amorphous Ga-Zn oxide (Ga:Zn = 1:1), O atom (bonded to 2 Ga and 1 Zn; 3.23 Å from the defect) at an O vacancy (charge 0; the missing O was bonded to 1 Ga and 3 Zn; nearest metals Zn at 1.6 Å, Zn at 1.6 Å, Zn at 1.9 Å, Ga at 2.2 Å and Ga at 3.2 Å) | r2SCAN (remark: such values missed their lab check; a learned potential made the glass) | ¹⁷O quadrupole coupling C_Q (eQV_zz/h) 5.35 MHz | asymmetry parameter of the nuclear quadrupole interaction 0.71
amorphous In-Ga-O with In:Ga = 2:1, O atom (bonded to 3 In and 1 Ga; 3.23 Å from the defect) at an O vacancy (charge 0; the missing O was bonded to 2 In and 2 Ga; nearest metals Ga at 1.6 Å, In at 2.1 Å, Ga at 2.2 Å, In at 2.4 Å and Ga at 3.4 Å) | HSE06 on r²SCAN geometries (remark: such values missed their lab check; a learned potential made the glass; the structure isn't a minimum in HSE06) | ¹⁷O quadrupole coupling C_Q (eQV_zz/h) 3.32 MHz
amorphous In-Ga-Zn oxide (In:Ga:Zn = 1:4:1), O atom (bonded to 1 In, 1 Ga and 1 Zn; 2.91 Å from the defect) at an O vacancy holding one H (charge -1; as H on metal; the missing O was bonded to 3 Ga; nearest metals Ga at 1.7 Å, Ga at 1.7 Å, Ga at 1.7 Å, Ga at 3.5 Å and Ga at 3.7 Å) | HSE06 on r²SCAN geometries (remark: such values missed their lab check; a learned potential made the glass; metals trap two of the electrons, and in HSE06 such forms are almost never as stable as charge +1; the sign means little, as η is near 1) | ¹⁷O quadrupole coupling C_Q (eQV_zz/h) -4.73 MHz
amorphous In-Zn-O with In:Zn = 2:1, O atom (bonded to 3 In and 1 Zn; 2.73 Å from the defect) at an O vacancy holding one H (charge -1; as H on metal; the missing O was bonded to 3 In; nearest metals In at 1.9 Å, In at 2.0 Å, In at 2.7 Å, Zn at 3.0 Å and Zn at 3.1 Å) | HSE06 on r²SCAN geometries (remark: such values missed their lab check; a learned potential made the glass; it may ionize in a larger cell; metals trap two of the electrons, and in HSE06 such forms are almost never as stable as charge +1) | ¹⁷O quadrupole coupling C_Q (eQV_zz/h) 4.72 MHz
amorphous InGaZnO_x (In/Ga/Zn molar ratio 1/1/2), O atom (bonded to 2 In and 2 Zn; 3.69 Å from the defect) at an O vacancy holding two H (charge +2; as one H on metal and a hydroxyl; the missing O was bonded to 1 In, 1 Ga and 2 Zn; nearest metals Zn at 2.0 Å, Zn at 2.0 Å, In at 2.2 Å, Ga at 2.4 Å and Zn at 3.4 Å) | HSE06 on r²SCAN geometries (remark: such values missed their lab check; a learned potential made the glass) | ¹⁷O quadrupole coupling C_Q (eQV_zz/h) -4.30 MHz
amorphous Ga-Zn oxide (Ga:Zn = 5:1), O atom (bonded to 3 Ga; 3.02 Å from the defect) at an O vacancy holding one H (charge +1; as H on metal; the missing O was bonded to 2 Ga and 1 Zn; nearest metals Ga at 1.6 Å, Zn at 2.3 Å, Ga at 2.8 Å, Ga at 2.8 Å and Ga at 3.2 Å) | LAK on r²SCAN geometries (remark: such values missed their lab check; a learned potential made the glass) | ¹⁷O quadrupole coupling C_Q (eQV_zz/h) 5.99 MHz
amorphous-phase In2O3, O atom (bonded to 3 In; 3.30 Å from the defect) at an O vacancy with one H 3.3 Å away (charge -1; as H on metal; the missing O was bonded to 3 In; the metals nearest to the vacant site are In at 1.4 Å, In at 1.9 Å, In at 2.3 Å, In at 3.1 Å and In at 3.8 Å) | r2SCAN (remark: such values missed their lab check; a learned potential made the glass; metals trap two of the electrons, and in HSE06 such forms are almost never as stable as charge +1) | ¹⁷O quadrupole coupling C_Q (eQV_zz/h) 4.84 MHz | asymmetry parameter of the nuclear quadrupole interaction 0.58
amorphous InGaZnO_x (In/Ga/Zn molar ratio 1/3/6), O atom (bonded to 2 Ga and 1 Zn; to 2 Ga and 2 Zn without the defect; 2.47 Å from the defect) at an O vacancy (charge 0; the missing O was bonded to 1 Ga and 3 Zn; nearest metals Ga at 1.6 Å, Zn at 1.6 Å, Zn at 2.1 Å, Zn at 2.4 Å and Ga at 3.4 Å) | LAK on r²SCAN geometries (remark: such values missed their lab check; a learned potential made the glass; the sign means little, as η is near 1) | ¹⁷O quadrupole coupling C_Q (eQV_zz/h) -3.21 MHz
amorphous InGaZnO_x (In/Ga/Zn molar ratio 1/2/1), O atom (bonded to 2 Ga and 1 Zn; 2.79 Å from the defect) at an O vacancy holding one H (charge -1; as H on metal; the missing O was bonded to 1 In and 2 Ga; nearest metals Ga at 1.7 Å, Ga at 2.1 Å, Ga at 2.5 Å, In at 3.2 Å and In at 3.4 Å) | r2SCAN (remark: such values missed their lab check; a learned potential made the glass; metals trap two of the electrons, and in HSE06 such forms are almost never as stable as charge +1; includes a lasting rearrangement of the glass) | ¹⁷O quadrupole coupling C_Q (eQV_zz/h) 5.53 MHz | asymmetry parameter of the nuclear quadrupole interaction 0.57
amorphous In-Zn-O with In:Zn = 5:1, O atom (bonded to 3 In; 2.64 Å from the defect) at interstitial H (charge -1; as H on metal; nearest metals In at 1.8 Å, In at 1.9 Å, In at 3.0 Å, In at 3.5 Å and Zn at 3.6 Å) | r2SCAN (remark: such values missed their lab check; a learned potential made the glass; usually not the lowest form at this charge) | ¹⁷O quadrupole coupling C_Q (eQV_zz/h) 4.99 MHz | asymmetry parameter of the nuclear quadrupole interaction 0.57
amorphous InGaZnO_x (In/Ga/Zn molar ratio 3/2/1), O atom (bonded to 1 In and 2 Ga; to 2 In and 2 Ga without the defect; 2.50 Å from the defect) at an O vacancy (charge +2; the missing O was bonded to 3 In; nearest metals In at 2.0 Å, In at 2.3 Å, In at 2.4 Å, Ga at 3.1 Å and Ga at 3.4 Å) | r2SCAN (remark: such values missed their lab check; a learned potential made the glass) | ¹⁷O quadrupole coupling C_Q (eQV_zz/h) 4.52 MHz | asymmetry parameter of the nuclear quadrupole interaction 0.41
amorphous In-Ga-O with In:Ga = 1:5, O atom (neighbours Ga at 1.84 Å (which has 4 O), Ga at 1.89 Å (4 O), Ga at 1.95 Å (5 O); 2.71 Å from the defect) at an O vacancy (charge 0; the missing O was bonded to 3 Ga; nearest metals Ga at 1.5 Å, Ga at 1.8 Å, Ga at 2.4 Å, Ga at 2.9 Å and In at 3.6 Å) | r2SCAN (remark: such values missed their lab check; a learned potential made the glass) | ¹⁷O quadrupole coupling C_Q (eQV_zz/h) 6.28 MHz | asymmetry parameter of the nuclear quadrupole interaction 0.37
amorphous In-Zn oxide (In:Zn = 1:5), O atom (bonded to 4 Zn; 2.96 Å from the defect) at an O vacancy holding two H (charge +2; as one H on metal and a hydroxyl; the missing O was bonded to 4 Zn; nearest metals Zn at 1.7 Å, Zn at 2.0 Å, Zn at 2.2 Å, Zn at 2.6 Å and In at 3.1 Å) | LAK on r²SCAN geometries (remark: such values missed their lab check; a learned potential made the glass; includes a lasting rearrangement of the glass) | ¹⁷O quadrupole coupling C_Q (eQV_zz/h) -1.35 MHz
amorphous InGaZnO_x (In/Ga/Zn molar ratio 2/1/2), O atom (bonded to 2 In, 1 Ga and 1 Zn; 2.62 Å from the defect) at interstitial H (charge -1; as H on metal; nearest metals Zn at 1.7 Å, Zn at 1.8 Å, In at 3.0 Å, Ga at 3.0 Å and In at 3.2 Å) | LAK on r²SCAN geometries (remark: such values missed their lab check; a learned potential made the glass; usually not the lowest form at this charge) | ¹⁷O quadrupole coupling C_Q (eQV_zz/h) 3.48 MHz
amorphous Ga-Zn-O with Ga:Zn = 2:1, O atom (bonded to 3 Ga; 2.70 Å from the defect) at an O vacancy holding two H (charge +2; as one H on metal and a hydroxyl; the missing O was bonded to 2 Ga and 1 Zn; nearest metals Zn at 1.7 Å, Ga at 1.8 Å, Ga at 3.1 Å, Ga at 3.3 Å and Ga at 3.3 Å) | r2SCAN (remark: such values missed their lab check; a learned potential made the glass; includes a lasting rearrangement of the glass) | ¹⁷O quadrupole coupling C_Q (eQV_zz/h) 6.31 MHz | asymmetry parameter of the nuclear quadrupole interaction 0.34
amorphous InGaZnO_x (In/Ga/Zn molar ratio 2/1/1), O atom (bonded to 4 In; 3.45 Å from the defect) at an O vacancy (charge 0; the missing O was bonded to 1 In, 2 Ga and 1 Zn; nearest metals Ga at 1.6 Å, Ga at 1.6 Å, In at 2.2 Å, Zn at 2.4 Å and In at 3.7 Å) | LAK on r²SCAN geometries (remark: such values missed their lab check; a learned potential made the glass; the sign means little, as η is near 1) | ¹⁷O quadrupole coupling C_Q (eQV_zz/h) 2.80 MHz
amorphous In-Ga-O with In:Ga = 1:2, O atom (bonded to 1 In and 2 Ga at 1.83 to 2.16 Å) (the higher in coupling of 2 such), no defects, quench #6 | HSE06 on r²SCAN geometries (remark: such values missed their lab check; a learned potential made the glass) | ¹⁷O quadrupole coupling C_Q (eQV_zz/h) 5.72 MHz
amorphous InGaZnO_x (In/Ga/Zn molar ratio 5/1/3), O atom (bonded to 2 In and 1 Zn; to 3 In and 1 Zn without the defect; 3.06 Å from the defect) at interstitial H (charge -1; as a hydroxyl; nearest metals In at 2.5 Å, In at 2.6 Å, In at 2.6 Å, Ga at 2.7 Å and Zn at 3.0 Å) | r2SCAN (remark: such values missed their lab check; a learned potential made the glass; it may ionize in a larger cell; metals trap two of the electrons, and in HSE06 such forms are almost never as stable as charge +1; the sign means little, as η is near 1) | ¹⁷O quadrupole coupling C_Q (eQV_zz/h) 2.47 MHz | asymmetry parameter of the nuclear quadrupole interaction 0.97
amorphous-phase Ga2O3, O atom (bonded to 3 Ga; 3.16 Å from the defect) at an O vacancy holding one H (charge +1; as H on metal; the missing O was bonded to 3 Ga; nearest metals Ga at 1.9 Å, Ga at 2.2 Å, Ga at 2.2 Å, Ga at 3.2 Å and Ga at 3.4 Å) | LAK on r²SCAN geometries (remark: such values missed their lab check; a learned potential made the glass) | ¹⁷O quadrupole coupling C_Q (eQV_zz/h) 5.53 MHz
amorphous InGaZnO_x (In/Ga/Zn molar ratio 2/3/1), O atom (bonded to 2 In and 2 Ga; 3.01 Å from the defect) at interstitial H (charge -1; as a hydroxyl; nearest metals Ga at 2.4 Å, Ga at 2.5 Å, In at 2.6 Å, Ga at 2.7 Å and In at 2.9 Å) | LAK on r²SCAN geometries (remark: such values missed their lab check; a learned potential made the glass; it may ionize in a larger cell; metals trap two of the electrons, and in HSE06 such forms are almost never as stable as charge +1) | ¹⁷O quadrupole coupling C_Q (eQV_zz/h) 3.20 MHz
amorphous InGaZnO_x (In/Ga/Zn molar ratio 3/1/2), O atom (bonded to 1 In, 1 Ga and 1 Zn; 2.78 Å from the defect) at an O vacancy holding two H (charge 0; as two H on metals; the missing O was bonded to 4 In; nearest metals In at 2.1 Å, In at 2.2 Å, In at 2.5 Å, In at 2.5 Å and Ga at 3.6 Å) | HSE06 on r²SCAN geometries (remark: such values missed their lab check; a learned potential made the glass) | ¹⁷O quadrupole coupling C_Q (eQV_zz/h) 5.04 MHz
amorphous In-Zn-O with In:Zn = 1:2, O atom (bonded to 2 In and 2 Zn at 1.99 to 2.25 Å), no defects, quench #6 | r2SCAN (remark: such values missed their lab check; a learned potential made the glass) | ¹⁷O quadrupole coupling C_Q (eQV_zz/h) 2.18 MHz | asymmetry parameter of the nuclear quadrupole interaction 0.56
amorphous InGaZnO_x (In/Ga/Zn molar ratio 3/1/1), O atom (bonded to 4 In at 2.13 to 2.35 Å), no defects, quench #8 | r2SCAN (remark: such values missed their lab check; a learned potential made the glass) | ¹⁷O quadrupole coupling C_Q (eQV_zz/h) 2.64 MHz | asymmetry parameter of the nuclear quadrupole interaction 0.17
amorphous In-Ga oxide (In:Ga = 1:1), O atom (bonded to 2 In and 1 Ga; 2.52 Å from the defect) at an O vacancy holding two H (charge +2; as one H on metal and a hydroxyl; the missing O was bonded to 3 In and 1 Ga; nearest metals In at 2.0 Å, In at 2.2 Å, Ga at 2.4 Å, In at 2.8 Å and In at 3.8 Å) | r2SCAN (remark: such values missed their lab check; a learned potential made the glass) | ¹⁷O quadrupole coupling C_Q (eQV_zz/h) 3.59 MHz | asymmetry parameter of the nuclear quadrupole interaction 0.54
amorphous InGaZnO_x (In/Ga/Zn molar ratio 5/1/6), O atom (bonded to 2 In and 2 Zn; 3.22 Å from the defect) at an O vacancy with one H 2.6 Å away (charge -1; as H on metal; the missing O was bonded to 2 In and 2 Zn; the metals nearest to the vacant site are In at 1.6 Å, In at 1.9 Å, Zn at 2.6 Å, Zn at 2.7 Å and Zn at 2.9 Å) | LAK on r²SCAN geometries (remark: such values missed their lab check; a learned potential made the glass; it may ionize in a larger cell; metals trap two of the electrons, and in HSE06 such forms are almost never as stable as charge +1) | ¹⁷O quadrupole coupling C_Q (eQV_zz/h) 2.03 MHz
amorphous Ga-Zn-O with Ga:Zn = 1:5, O atom (bonded to 4 Zn; 3.66 Å from the defect) at an O vacancy with one H 2.3 Å away (charge -1; as H on metal; the missing O was bonded to 1 Ga and 3 Zn; the metals nearest to the vacant site are Zn at 1.3 Å, Ga at 1.5 Å, Zn at 2.0 Å, Zn at 2.4 Å and Zn at 3.5 Å) | LAK on r²SCAN geometries (remark: such values missed their lab check; a learned potential made the glass; metals trap two of the electrons, and in HSE06 such forms are almost never as stable as charge +1) | ¹⁷O quadrupole coupling C_Q (eQV_zz/h) 2.40 MHz
amorphous InGaZnO_x (In/Ga/Zn molar ratio 2/1/3), O atom (bonded to 2 In and 1 Zn; to 2 In and 2 Zn without the defect; 1.66 Å from the defect) at an O vacancy (charge +2; the missing O was bonded to 3 In and 1 Zn; nearest metals In at 2.2 Å, Zn at 2.4 Å, In at 2.4 Å, In at 2.5 Å and Zn at 2.8 Å) | HSE06 on r²SCAN geometries (remark: such values missed their lab check; a learned potential made the glass) | ¹⁷O quadrupole coupling C_Q (eQV_zz/h) 5.51 MHz
amorphous In-Ga-Zn oxide (In:Ga:Zn = 10:1:1), O atom (bonded to 2 In, 1 Ga and 1 Zn at 1.91 to 2.40 Å), defect-free, quenched sample 7 | r2SCAN (remark: such values missed their lab check; a learned potential made the glass) | ¹⁷O quadrupole coupling C_Q (eQV_zz/h) -2.44 MHz | asymmetry parameter of the nuclear quadrupole interaction 0.45
amorphous In-Ga-O with In:Ga = 3:1, O atom (bonded to 2 In and 1 Ga; 3.32 Å from the defect) at an O vacancy holding one H (charge +1; as H on metal; the missing O was bonded to 3 In and 1 Ga; nearest metals In at 2.1 Å, In at 2.1 Å, Ga at 2.4 Å, In at 2.6 Å and In at 3.6 Å) | HSE06 on r²SCAN geometries (remark: such values missed their lab check; a learned potential made the glass) | ¹⁷O quadrupole coupling C_Q (eQV_zz/h) 6.12 MHz